First-principles data

| Compound | Case | Method | Remark | Filled Kohn-Sham defect level relative to the conduction band minimum (charge 0) [eV] |
|---|---|---|---|---|
| oxygen vacancy in low-density amorphous InGaZnO4 (5.24 g/cm³) | mean over sites | HSE06 (relaxed in HSE06) | a learned potential made the glass; probably too shallow; leaves out levels buried in the valence band, so may be too shallow | -1.76 |